Calculations on a silicon–germanium divacancy in zinc-blende Si₀.₅Ge₀.₅ (an ordered alloy, charge +1, spin 1/2, about Cs symmetry, nucleus: Ge with 4 Si at 2.38 to 2.44 Å, 5.97 Å from the atom with the most spin, mean of 2 alike) with r2SCAN on HSE06 geometries (remark: the isotropic part lacks core polarization) yield a ⁷³Ge Fermi contact hyperfine interaction of -9.78 MHz and a ⁷³Ge anisotropic hf coupling A_aniso (A∥ = A_iso + 2A_aniso) of -1.25 MHz.
Calculations on a substitutional nitrogen dopant in diamond-cubic germanium (Fd-3m) (at the measured lattice, charge 0, spin 1/2, about C3v symmetry, nucleus: Ge with 1 N at 2.12 Å and 3 Ge at 2.49 to 2.50 Å, with the most spin, mean of 3 alike) with PBEsol on HSE06 geometries (remark: probably depends on the cell's size; sensitive to the k-mesh; the isotropic part lacks core polarization) yield a ⁷³Ge Fermi contact hyperfine interaction of -45.3 MHz and a ⁷³Ge anisotropic hf coupling A_aniso (A∥ = A_iso + 2A_aniso) of -2.20 MHz.
Calculations on an oxygen divacancy in alpha-quartz germania (P3₁21) (charge +1, spin 1/2, about C1 symmetry, nucleus: Ge with 3 O at 1.76 to 1.77 Å and 1 Ge at 2.56 Å, 2.56 Å from the atom with the most spin) with DFT-HSE06 (remark: this charge is never the stable one; the isotropic part lacks core polarization) yield a ⁷³Ge Fermi contact hyperfine interaction of -257 MHz and a ⁷³Ge anisotropic hf coupling A_aniso (A∥ = A_iso + 2A_aniso) of -8.25 MHz.